crystal, symmetry, functional, remark, net magnetic moment μ [Bohr magnetons per atom]
monoclinic Ba2Ru3O10, No. 12, r²SCAN, -, 0.01
Ba8Fe8O21, P1, r2SCAN+U, -, 0.00
double perovskite Sr2CuIrO6, -, r²SCAN, the magnetic order is undecided, 0.00
wurtzite-stannite Cu2HgSiS4, -, HSE06, -, 0.00
tetragonal SrAsBr, No. 129, r2SCAN+rVV10, -, 0.00
orthorhombic LaEr2Si4, No. 71, r²SCAN, 4f moments left out, 0.00
cubic Ba6CeO8, No. 225, r²SCAN, -, 0.00
monoclinic HfTeO5, No. 15, HSE06, -, 0.00
monoclinic Li2NiMnTi2O8, No. 12, r2SCAN+U, -, 0.00
tetragonal WMo, No. 129, r²SCAN, -, 0.00
hexagonal Pr4N3Br, No. 194, r²SCAN, 4f moments left out, 0.00
hexagonal Cs3Mo2O7Br, No. 194, r²SCAN, -, 0.00
CdClF, P4/nmm, r2SCAN+rVV10, -, 0.00
hexagonal YHfCoAs2, No. 186, r²SCAN, -, 0.00
orthorhombic YRuO3, No. 62, r²SCAN, -, 0.00
rhombohedral Fe3GaC, No. 166, r²SCAN, -, 0.00
cubic PmMgIn2, No. 225, r2SCAN+rVV10, 4f moments left out, 0.00
cubic NiInSb, No. 216, r2SCAN+rVV10, -, 0.00
rhombohedral RhBO3, No. 167, r2SCAN+rVV10, -, 0.00
orthorhombic Ca3CdO4, No. 59, HSE06, -, 0.00
triclinic lithium pyrophosphate, No. 2, HSE06, -, 0.00
orthorhombic Rb2PdP2, No. 63, HSE06, -, 0.00
orthorhombic Li3Sr3Ag, No. 44, r²SCAN, -, 0.00
CsCl-type YAg, -, r2SCAN+rVV10, -, 0.00
orthorhombic CsZnTiOF5, No. 74, HSE06, -, 0.00
trigonal barium antimonate, No. 162, HSE06, -, 0.00
Ba2PbBiO6, C2/m, r²SCAN, -, 0.00
BaCd, Cmcm, r2SCAN+rVV10, -, 0.00
Zn3In2Te6, C2, r²SCAN, -, 0.00
rhombohedral Hf2Ti2C3, No. 166, r²SCAN, -, 0.00
rhombohedral Ba2AsCl, No. 166, r2SCAN+rVV10, -, 0.00
Sb4PTe7, P-3m1, rev-vdW-DF2, -, 0.00